{"compound": "aminated monoclinic HfO2(001) with 3.8 × 10¹⁴ cm⁻² bridging NH2 and 3.8 × 10¹⁴ cm⁻² bridging OH", "system": "surface O atom (bonded to H and 2 Hf; donating an H bond to O; 0.4 Å below the adsorbate-free surface's top heavy atom) beside reacted ClF3 (split into ClF (with no bond to the surface) and 2 × F (on Hf)), coverage 0.95 per nm²", "method": "r2SCAN ΔSCF on r2SCAN+rVV10 geometries", "remark": "its lab check passed, but had no case like this; the surface is metastable, as it has a lower form; other products may be lower", "binding energy Eb of the oxygen 1s level with respect to the vacuum level of the surface without adsorbates (calibrated to one measured line) [eV]": 535.93, "O 1s binding energy shift relative to the substrate peak [eV]": 1.22, "O 1s CLS in the initial-state approximation, relative to the substrate peak [eV]": 0.31, "core-hole screening contribution to the O 1s BE shift relative to the substrate signal [eV]": 0.91}
{"compound": "OH-terminated amorphous Ta2O5 (4.7 OH nm⁻²)", "system": "surface O atom (bonded to 2 Ta, and to Hf of the adsorbate; 1.9 Å below the adsorbate-free surface's top heavy atom) beside reacted Hf(NMe2)4 (turned into C8H26HfN4 (with H2 from the slab, on O)), coverage 0.79 per nm²", "method": "HSE06 ΔSCF on r2SCAN+rVV10 geometries", "remark": "its lab check passed, but had no case like this; one small patch, and a learned potential made the glass; the surface is metastable, as it has a lower form; other products may be lower", "binding energy Eb of the oxygen 1s level with respect to the vacuum level of the surface without adsorbates (calibrated to one measured line) [eV]": 535.30, "O 1s binding energy shift relative to the substrate peak [eV]": -0.02}
{"compound": "fluorinated bixbyite Y2O3(111) surface (3.1 bridging F/nm²)", "system": "surface O atom (bonded to 3 Y, and to Mo of the adsorbate; 0.2 Å below the adsorbate-free surface's top heavy atom) beside reacted MoO2Cl2 (split into ClMoO2 (on O and Y) and Cl (on Y)), coverage 0.52 per nm²", "method": "PBEsol ΔSCF on r2SCAN+rVV10 geometries", "remark": "its lab check passed, but had no case like this; other products may be lower", "binding energy Eb of the oxygen 1s level with respect to the vacuum level of the surface without adsorbates (calibrated to one measured line) [eV]": 536.59, "O 1s binding energy shift relative to the substrate peak [eV]": 2.37}
{"compound": "TiN(111)/orthorhombic Hf0.5Zr0.5O2/TiN(111) stack", "system": "O atom (bonded to 1 Zr at 2.02 Å and 3 Ti at 2.09 to 2.11 Å; 3.0 Å from the defect's centre; 1.1 Å outside the electrode's outer plane that the polarization points towards) at interstitial N (1.4 Å outside the electrode's outer plane that the polarization points towards) in a stack", "method": "r2SCAN ΔSCF", "remark": "atoms' shifts narrowly missed their lab check; one small model of the interface; the stack's own moments are left out; the oxide's binding energies are probably too high", "O 1s XPS peak position in binding energy (EF = 0, calibrated to one measured peak) [eV]": 531.24}
{"compound": "uncovered (0001) face of ruthenium", "system": "O atom (bonded to C and Hf) of intact adsorbed Hf(OtBu)4, coverage 0.63 per nm²", "method": "PBEsol ΔSCF on r2SCAN+rVV10 geometries", "remark": "its lab check passed, but had no case like this", "BE(O 1s) relative to the Fermi edge with single-line experimental calibration [eV]": 530.95}
{"compound": "OH-terminated amorphous Al2O3 (7.2 OH nm⁻²)", "system": "surface O atom (bonded to Al, and to Ti of the adsorbate; 0.1 Å below the adsorbate-free surface's top heavy atom) beside the adsorbed product of the step O-H* + TiCl4 → O-TiCl3* + HCl, coverage 0.90 per nm²", "method": "HSE06 ΔSCF on r2SCAN+rVV10 geometries", "remark": "its lab check passed, but had no case like this; one small patch, and a learned potential made the glass; the surface is metastable, as it has a lower form; the product may have lower forms", "binding energy Eb of the oxygen 1s level with respect to the vacuum level of the surface without adsorbates (calibrated to one measured line) [eV]": 536.00, "O 1s binding energy shift relative to the substrate peak [eV]": 0.01}
{"compound": "bare In0.5Ga0.5As(110)", "system": "O atom (bonded to Mo, and to Ga of the surface) of intact adsorbed MoO2Cl2, coverage 0.69 per nm²", "method": "PBEsol ΔSCF on r2SCAN+rVV10 geometries", "remark": "its lab check passed, but had no case like this; the alloy is an ordered stand-in; less sure, as electrons probably drifted into a level that the hole pulls down", "binding energy Eb of the oxygen 1s level with respect to the vacuum level of the surface without adsorbates (calibrated to one measured line) [eV]": 535.93}
{"compound": "TiN(111) with a full NH adlayer extending the nitrogen sublattice", "system": "O atom (bonded to C, and to Ti of the surface; accepting an H bond from O) of intact adsorbed hexafluoroacetylacetone (enol), coverage 1.08 per nm²", "method": "r2SCAN ΔSCF on r2SCAN+rVV10 geometries", "remark": "its lab check passed, but had no case like this; an idealized termination; a bond of the surface opens", "BE(O 1s) relative to the Fermi edge with single-line experimental calibration [eV]": 531.62}
{"compound": "Pt(111) with one fcc-bound O atom per four top-layer Pt atoms (2×2 periodicity)", "system": "surface O atom (bonded to 2 Pt, and to Ru of the adsorbate; 0.3 Å above the adsorbate-free surface's top heavy atom) beside the adsorbed product of the step Ru(dmbd)(CO)3 → Ru(dmbd)(CO)2* + CO* (dmbd = 2,3-dimethylbutadiene), coverage 0.94 per nm²", "method": "RPBE ΔSCF on r2SCAN+rVV10 geometries", "remark": "its lab check passed, but had no case like this; the program warned about the relaxation's electronic state; the product may have lower forms", "BE(O 1s) relative to the Fermi edge with single-line experimental calibration [eV]": 529.70}
{"compound": "clean Cu2O(111) surface", "system": "surface O atom (bonded to Cu, and to C and Al of the adsorbate; 1.1 Å above the adsorbate-free surface's top heavy atom) beside reacted AlMe2(OiPr) (split into C4H10AlO (on Cu and O) and CH3 (on O)), coverage 0.81 per nm²", "method": "r2SCAN ΔSCF on r2SCAN+rVV10 geometries", "remark": "its lab check passed, but had no case like this; another termination may be more stable; the surface is metastable, as it has a lower form; includes a rearrangement of the slab; other products may be lower", "binding energy Eb of the oxygen 1s level with respect to the vacuum level of the surface without adsorbates (calibrated to one measured line) [eV]": 537.10, "O 1s binding energy shift relative to the substrate peak [eV]": 1.37, "O 1s CLS in the initial-state approximation, relative to the substrate peak [eV]": -0.23, "core-hole screening contribution to the O 1s BE shift relative to the substrate signal [eV]": 1.60}
{"compound": "bare (010)-oriented β-Ga2O3 surface", "system": "surface O atom (bonded to 2 Ga, and to Si of the adsorbate; 0.2 Å above the adsorbate-free surface's top heavy atom) beside reacted SiMe3Cl (split into C3H9Si (on O) and Cl (on Ga)), coverage 0.73 per nm²", "method": "r2SCAN ΔSCF on r2SCAN+rVV10 geometries", "remark": "its lab check passed, but had no case like this; the surface is metastable, as it has a lower form; other products may be lower", "binding energy Eb of the oxygen 1s level with respect to the vacuum level of the surface without adsorbates (calibrated to one measured line) [eV]": 537.48, "O 1s binding energy shift relative to the substrate peak [eV]": 1.14, "O 1s CLS in the initial-state approximation, relative to the substrate peak [eV]": 0.96, "core-hole screening contribution to the O 1s BE shift relative to the substrate signal [eV]": 0.18}
{"compound": "bare monoclinic ZrO2(-111)", "system": "O atom (in C4H9O; bonded to C, and to Zr of the surface; accepting an H bond from O) of reacted tBuOH (split into C4H9O (on Zr) and H (on O)), coverage 0.75 per nm²", "method": "HSE06 ΔSCF on r2SCAN+rVV10 geometries", "remark": "its lab check passed, but had no case like this; other products may be lower", "binding energy Eb of the oxygen 1s level with respect to the vacuum level of the surface without adsorbates (calibrated to one measured line) [eV]": 535.64, "O 1s binding energy shift relative to the substrate peak [eV]": 0.46}